Calculated properties

With LDA (VWN), we obtain for TaCo2Si2 (I4/mmm) a near-Fermi-level density of states (DOS, window half-width ≈ 0.2 eV) of 0.484 states/eV per atom. With HSE06+D3(BJ), we obtain for RbSi (rubidium silicide) (P3m1) a near-Fermi-level density of states (DOS, window half-width ≈ 0.2 eV) of 0.241 states/eV per atom. Calculations on TiGaB (P-6m2) (-0.5% biaxial strain in the (0001) plane) with GGA-PBEsol yield a near-Fermi-level density of states (DOS, window half-width ≈ 0.2 eV) of 0.154 states/eV per atom, a mean Fermi speed of 3.055 10⁵ m/s, a strain-induced change in total energy of 0.795 meV per atom and an average in-plane stress (σxx + σyy)/2 (tensile > 0) of -2.278 GPa. With HSE06, we obtain for GaB2As2Sb (Imm2) a near-Fermi-level density of states (DOS, window half-width ≈ 0.2 eV) of 0.030 states/eV per atom. Calculations on cubic perovskite MoBaO3 (under uniaxial strain of -0.5% in the [001] direction) with WC yield a near-Fermi-level density of states (DOS, window half-width ≈ 0.2 eV) of 0.367 states/eV per atom, a strain-induced change in total energy of 0.221 meV per atom and an applied uniaxial stress (σ > 0 for tension) of -1.273 GPa. With BEEF-vdW, we obtain for TiSeTe (P63mc) a near-Fermi-level density of states (DOS, window half-width ≈ 0.2 eV) of 0.464 states/eV per atom. Calculations on V3W (P4/mmm) with r²SCAN yield a near-Fermi-level density of states (DOS, window half-width ≈ 0.2 eV) of 1.361 states/eV per atom, a mean Fermi speed of 4.021 10⁵ m/s, a direction-averaged Drude plasma frequency of 7.445 eV, a free-carrier plasma energy in the ab plane of 7.338 eV, an ωp ∥ c of 7.654 eV and a ⟨ρλ⟩ (orientational average) of 4.481 10⁻¹⁶ Ω m². Calculations on C15 Cr2Nb (Fd-3m) with HSE06 yield a near-Fermi-level density of states (DOS, window half-width ≈ 0.2 eV) of 0.571 states/eV per atom. With optPBE-vdW, we obtain for AgYLaSc (P4mm) a near-Fermi-level density of states (DOS, window half-width ≈ 0.2 eV) of 1.547 states/eV per atom. With WC, we obtain for PbAlSc3 (Pm-3m) a near-Fermi-level density of states (DOS, window half-width ≈ 0.2 eV) of 0.452 states/eV per atom. With LDA+SOC, we obtain for Ag2Pd4La (I4/mmm) a near-Fermi-level density of states (DOS, window half-width ≈ 0.2 eV) of 0.426 states/eV per atom. Calculations on cubic Laves phase Ir2La with PBEsol+SOC yield a near-Fermi-level density of states (DOS, window half-width ≈ 0.2 eV) of 0.721 states/eV per atom. With HSE06, we obtain for WTaSi2 (Amm2) a near-Fermi-level density of states (DOS, window half-width ≈ 0.2 eV) of 0.381 states/eV per atom, a mean Fermi speed of 4.676 10⁵ m/s, a VRH shear modulus G of 98.23 GPa, a VRH-averaged elastic modulus E of 257.2 GPa, a polycrystalline Poisson's ratio ν (Hill average) of 0.309 and a polycrystalline longitudinal elastic wave velocity vl of 5.457 km s⁻¹. Calculations on Al2ZnW (I-4m2) ((001) in-plane biaxial strain of +2%) with r2SCAN+rVV10 yield a near-Fermi-level density of states (DOS, window half-width ≈ 0.2 eV) of 0.125 states/eV per atom, a strain-induced change in total energy of 12.97 meV per atom and an average in-plane stress (σxx + σyy)/2 (tensile > 0) of 6.921 GPa. With r2SCAN-L, we obtain for Cu4AgAl (F-43m) a near-Fermi-level density of states (DOS, window half-width ≈ 0.2 eV) of 0.420 states/eV per atom. With LDA, we obtain for NbVAg8 (Cmmm) a near-Fermi-level density of states (DOS, window half-width ≈ 0.2 eV) of 0.613 states/eV per atom.